Computed values

1. GaAlAs2 in the P-4m2 structure with 12.5% Cd occupancy of the Al sublattice (1.4×10²¹ cm⁻³), ordered alloy supercell, periodic charge-neutral doping, pristine r2SCAN lattice constants, SOC not included: TASK on r²SCAN geometries (remark: not checked against measurements) host-core-aligned shift of the valence band maximum (VBM) with doping 0.216 eV, remaining spectral weight at the top of the valence band 86 %, Cd character at the top of the valence band 5.4 %, E_C(doped) − E_C(undoped) with the host cores aligned 0.082 eV, remaining spectral weight at the bottom of the conduction band 97 %, percentage contribution of cadmium to the conduction band minimum (CBM) 0.5 %
2. polar orthorhombic (Pca21) HfO2 with Ce on 6.25% of the cation sites, clamped to the polar phase's (001) plane at +3% biaxial strain, in its own lowest orientation, one quasi-random Hf30Ce2O64 cell: r²SCAN+rVV10 effective CN of Ce 6.6, d_mean(Ce), bond length 2.279 Å, effective CN of Hf 6.5, d_mean(Hf), bond length 2.141 Å, effective CN of O 3.3, d_mean(O), bond length 2.147 Å
3. 4H-carborundum, Rh(Si), 4H polytype, charge -2, spin 3/2, on the hexagonal site of Si, about C3v symmetry, nucleus: Si with 4 C at 1.82 to 1.90 Å, 3.07 Å from the atom with the most spin, mean of 6 alike: DD-PBE0 on HSE06 geometries spin density integrated over the atom's Voronoi cell 0.039 electrons
4. a free-standing (001) film of 6 cation layers cut from monoclinic (P21/c) ZrO2, 2×1 cell, bare, doped with 1 La for Zr and 1 F for O per 54 Å² cell, dopants in the middle layers: r²SCAN+rVV10 (remark: not checked against measurements) mean effective co-ordination number of lanthanum 7.3, average bond length d_avg at the La site 2.410 Å, average q_Bader(La) 2.17 e, average cation coordination of F 3, average bond length d_avg at the F site 2.290 Å, average q_Bader(F) -0.81 e
5. RuTi [Pm-3m], Ta(Ru): PBEsol on r²SCAN geometries (remark: not checked against measurements) defect formation energy of dissolved Ta, chemical potentials fixed by bulk Ta and bulk Ru 1.76 eV
6. Ge(111), with one H on each top Ge atom, etch step (*Ge)SiI3 + H2O(g) → *GeH + SiI3(OH)(g) (H2O breaking the last Si-Ge back bond), 1.25 nm² cell: r²SCAN+rVV10 product Ge-H bond length (new bond) 1.54 Å
7. wet acid-etch step in which aqueous H3O⁺ hydrolyses the Si-O bond of Si(C2H5)(CH3)2-OSiH3 (silylated oxide or low-k film cluster model), with 3 extra explicit water molecules and 1 M etchant, via an associative route other than the lowest route identified: LC-ωPBE-D3(BJ)/SMD//B3LYP-D4 (remark: this method missed its lab check; probably too high, as the hydronium must stay beside the bond) effective activation Gibbs energy at 25 °C (maximum rise above the lowest preceding minimum, reactants included) 104.3 kJ/mol
8. amorphous InGaO_x (In/Ga = 3/1), O atom (bonded to 2 In and 1 Ga; 2.87 Å from the defect) at interstitial H (charge +1; as a hydroxyl; nearest metals In at 2.4 Å, In at 2.6 Å, Ga at 2.8 Å, In at 2.8 Å and In at 3.0 Å): LAK on r²SCAN geometries (remark: such values missed their lab check; a learned potential made the glass; includes a lasting rearrangement of the glass) nuclear quadrupole coupling constant C_Q of ¹⁷O -2.73 MHz
9. near-interface O vacancy with 2 N substituted for 2 O beside it, for amorphous HfO2 on amorphous In2O3, depth in a-HfO2 = 0.0 Å, relative to interface 1: r²SCAN (remark: one site in one model; a metastable level in HSE06; involves a charge at which two N have bonded as N2 or its anion; the defect moves or rebonds away from this site; includes a wider rearrangement of the stack; an unsure charge correction; the same calculation in HSE06 missed its lab check) (+4/+3) charge transition level above the a-In2O3 VBM 0.97 eV
10. amorphous In-Ga-Zn-O (In:Ga:Zn = 3:1:1), Zn atom (bonded to 4 O at 1.82 to 2.00 Å), defect-free, melt-quenched sample 6: r²SCAN with semicore states (remark: such values missed their lab check; a learned potential made the glass) ⁶⁷Zn C_Q -26.4 MHz
11. polar orthorhombic (Pca21) HfO2 with Sr on 6.25% of the cation sites and Nb on 12.5% of the cation sites, stress-free, one SQS (Hf26Nb4Sr2O64), homogeneous switching, polar layers become spacers and spacers become polar: HSE06 on r²SCAN+rVV10 geometries (remark: not checked against measurements; may be too low, as this method's own top may lie elsewhere) ferroelectric switching barrier 13.3 meV per formula unit
12. wolfram [Pm-3n], vacancy-mediated migration of Pt, occupying the W lattice site, associated with a missing W atom: PBEsol on r²SCAN geometries (remark: the same calculation in r2SCAN missed its lab check on differences between solutes) intrinsic diffusion activation energy (equilibrium vacancies) 6.88 eV, activation energy of diffusion at a fixed vacancy concentration 3.12 eV
13. bare (010) face of beta-Ga2O3, surface Ga atom (bonded to 3 O, and to 2 F of the adsorbate; 0.1 Å above the adsorbate-free surface's top heavy atom) beside reacted MoF6 (split into F4Mo (on Ga and O) and 2 × F (on Ga)), coverage = 0.73/nm2: r²SCAN ΔSCF on r²SCAN+rVV10 geometries (remark: its lab check passed, but had no case like this; the surface is metastable, as it has a lower form; its calibration, in a metal, may not carry over; other products may be lower) binding energy E_b of the gallium 2p3/2 level with respect to the vacuum level of the surface without adsorbates (calibrated to one measured line) 1124.08 eV
14. cubic yttrium sesquioxide, Ge(Y)–Ge(Y) complex, charge +1, spin 1/2, on the Y site with 6 O at a mean 2.28 Å and the Y site with 6 O at a mean 2.28 Å, about C1 symmetry, nucleus: O with 3 Y at 2.17 to 2.23 Å, 2.6 Å from the atom with the most spin: r²SCAN on HSE06 geometries (remark: this charge is never the stable one) ¹⁷O C_Q -2.13 MHz, spin density integrated over the atom's Voronoi cell 0.081 electrons
15. Bi_4/(2×1)-O/Mo(110) (θ_O = 0.5 ML, O at 3-fold hollow sites), unreacted with the surface: RPBE (remark: the same calculation in r2SCAN+rVV10 missed its lab check; a larger cell may hold a lower, longer shape; the flat form isn't level) E_upright/heaped − E_flat 0.29 eV
16. H2O2-mediated oxidation of the Si-Si bond of Si(OH)3-Si(OH)3 (cluster model for Si) in water, microsolvated by 3 additional H2O, c(etchant) = 1 mol/L, oxidation in multiple steps: ωB97M-V/SMD//B3LYP-D4 (remark: this method missed its lab check; in ωB97M-V/SMD it lies below a neighboring minimum, so is no barrier from that side) Gibbs free energy of the first transition state (Si-O bond formation and H transfer) relative to the separated reactants at 25 °C 72.3 kJ/mol
17. monoclinic ZrO2 [P21/c], F on O's site next to Nb on Zr's site, charge +1, spin 1/2, on the O site with 3 Zr at a mean 2.09 Å, about C1 symmetry, nucleus: Zr with 7 O at 2.05 to 2.26 Å, 3.4 Å from the atom with the most spin: DD-PBE0 on HSE06 geometries (remark: hardly checked against measurements for such a metal; the isotropic part is numerically unsure by about 3 MHz; the isotropic part lacks core polarization) isotropic hyperfine parameter a for zirconium-91 -11.1 MHz
18. O vacancy near an interface of the Hf0.5Zr0.5O2/SiO2/Si(001) stack, 2.6 Å deep in a-SiO2 on the lower Si(001) face, interface 4, 2 Si neighbours: HISS (remark: one site in one model; shallow levels aren't counted; includes a wider rearrangement of the stack) preferred charge state for a Fermi level at the Si valence-band edge 2 e, stable charge state with the Fermi level at the conduction band minimum of Si 0.00 e
19. aqueous cleavage of the Si-Si bond of SiH(OH)-Si on an edge of a ten-atom cage cut from silicon and capped with H, as on a (100) face (a cluster model of silicon) by acid hydrolysis with H3O⁺, direct reaction in 1 M etchant without forming an adduct, 3 extra explicit solvent waters: r²SCAN-D4/SMD//B3LYP-D4 (remark: this method missed its lab check; probably too high, as the hydronium must stay beside the bond) ΔG(separated reactants → reactant complex) at 25 °C 25.1 kJ/mol, G_rel of TS1 (Si-O formation, Si-Si scission, H transfer, T = 25 °C, isolated reactants as zero) 133.0 kJ/mol, ΔG of the intermediate vs. separated reactants (bond broken, new group bound to the center, 25 °C) 119.8 kJ/mol, free energy of the product complex with respect to the isolated reactants at 25 °C -25.1 kJ/mol
20. uncoated RuAl(110) substrate, ordered monolayer of the phosphonic acid C11H25O3P (R-PO(OH)2 → RPO3H* + ½ H2, R = undecyl), molecular coverage 3.99 nm⁻², 1 per periodic cell: rev-vdW-DF2 (remark: this kind of calculation missed its lab check; r2SCAN+rVV10's magnetism here may be an artefact) d_SAM (top uncoated-surface atom to top adsorbate atom, excl. H) 12.7 Å
21. Mg in place of one Si atom 4.6 Å below the Si/Ti-terminated C54-TiSi2(131) surface, axes a < b < c: rev-vdW-DF2 (remark: this method missed its lab check on pure metals) Mg-for-Si substitution energy vs. solid magnesium and silicon 1.52 eV
22. Si2H6(ads) → SiH3SiH2(ads) + H(ads) on Mo3Si(110) (Si termination, I precoverage 5.9 nm⁻²), 1.35 nm² surface supercell: harmonic transition-state theory on optB88-vdW//rev-vdW-DF2 (remark: the same calculation in rev-vdW-DF2 missed its lab check on clean surfaces' barriers; it may split as it lands; getting through the layer probably has a higher barrier) decadic logarithm of the forward rate coefficient in s⁻¹ at 200 °C 4.3, decadic logarithm of the forward rate coefficient in s⁻¹ at 300 °C 5.4, decadic logarithm of the forward rate coefficient in s⁻¹ at 400 °C 6.1
23. amorphous SiO2 with an areal fluorine density of 4.1 atoms/nm², etch step (*O)SiF3 + CH3F(g) → *OCH3 + SiF4(g) (CH3F breaking the last Si-O back bond; once the site has reacted with 2 HF), Si center with bond distances of 1.56, 1.57 and 1.57 Å to F and 1.60 Å to O before reaction, 1.60 Å bond cleaved, 1.45 nm² simulation cell: r²SCAN+rVV10 (remark: one patch of a glass that a learned potential made; one site of one small amorphous model; the surface is metastable, as it has a lower form) product O-C bond length (new bond) 1.43 Å
24. O vacancy near the amorphous Al2O3/amorphous InGaZnO4 interface, depth in a-InGaZnO4 = 2.5 Å, relative to interface 2: HSE06 (remark: one site in one model; one charge is only metastable; the defect moves or rebonds away from this site; a lower state of another sort isn't counted; a nearby site is lower; a lower structure may be missing; this method missed its lab check) (+2/+1) charge transition level above the a-InGaZnO4 VBM 4.59 eV
25. an intermediate of the gas-phase ligand exchange SnCl2 + SiF4 → SnClF + SiClF3, singlet, with both the old and the new bonds: ωB97X-D3(BJ) r(Si–Cl) for the bond made in the reaction 2.20 Å, Si-Cl MBO (bond formed on reaction) 0.81
26. unmodified platinum (111), ordered monolayer of the thiol C6H5F9S (R-SH → RS* + ½ H2, R = 1H,1H,2H,2H-perfluorohexyl), molecular coverage 3.75 nm⁻², 1 per periodic cell: rev-vdW-DF2 no. of gauche bonds in tails 0 per cell, average number of bonds to the surface 3 per molecule, mean bond length between adsorbate S and surface Pt 2.50 Å
27. Si–Si bond scission in SiH3-SiH3 (Si cluster model) by aqueous HF2⁻, direct reaction in 1 M etchant without forming an adduct, 6 extra explicit solvent waters: ωB97M-V/C-PCM//B3LYP-D4 (remark: this method missed its lab check) effective activation Gibbs energy at 25 °C (maximum rise above the lowest preceding minimum, reactants included) 106.6 kJ/mol, log10 of the pseudo-first-order Eyring rate constant per bond in s⁻¹ at 25 °C and 1 mol/L etchant -5.9
28. amorphous InGaO_x (In/Ga = 2/1), O atom (bonded to 2 In and 1 Ga at 1.86 to 2.11 Å), defect-free, melt-quenched sample 6: r²SCAN with semicore states (remark: such values missed their lab check; a learned potential made the glass) nuclear quadrupole coupling constant C_Q of ¹⁷O 4.69 MHz
29. single iron atom on the (100) face of silver: r²SCAN+rVV10 closest Ag separation at the diffusion saddle point (lowest-barrier hop) 2.54 Å, adatom z coordinate at the saddle point of the easiest hop, with the clean surface's topmost atom at z = 0 1.97 Å, q_Bader at the saddle point of the easiest hop 0.29 e, size of the adatom's Hirshfeld spin moment at the activated state of the easiest hop 3.58 μ_B
30. amorphous In-Ga-Zn-O (In:Ga:Zn = 10:1:1), O atom (bonded to 4 In; 3.44 Å from the defect) at an O vacancy (charge +2; the missing O was bonded to 2 In and 1 Zn; nearest metals Zn at 1.7 Å, In at 2.5 Å, In at 2.6 Å, In at 3.4 Å and In at 3.5 Å): r²SCAN (remark: such values missed their lab check; a learned potential made the glass; the sign means little, as η is near 1) nuclear quadrupole coupling constant C_Q of ¹⁷O -1.80 MHz, quadrupolar asymmetry parameter η_Q 0.96
31. amorphous GaZnO_x (Ga/Zn = 5/1), O atom (bonded to 3 Ga; to 3 Ga and 1 Zn without the defect; 3.09 Å from the defect) at an O vacancy (charge +2; the missing O was bonded to 2 Ga and 1 Zn; nearest metals Zn at 2.2 Å, Ga at 2.4 Å, Ga at 2.9 Å, Zn at 3.3 Å and Ga at 3.3 Å): r²SCAN (remark: such values missed their lab check; a learned potential made the glass; includes a lasting rearrangement of the glass) nuclear quadrupole coupling constant C_Q of ¹⁷O 4.26 MHz, quadrupolar asymmetry parameter η_Q 0.33
32. amorphous In-Ga-Zn-O (In:Ga:Zn = 4:1:1), Ga atom (bonded to 5 O; 3.62 Å from the defect) at an O vacancy holding one H (charge +1; as H on metal; the missing O was bonded to 3 In; nearest metals In at 2.1 Å, In at 2.3 Å, In at 2.5 Å, In at 3.1 Å and In at 3.2 Å): HSE06 on r²SCAN geometries (remark: such values missed their lab check; a learned potential made the glass) nuclear quadrupole coupling constant C_Q of ⁷¹Ga -15.5 MHz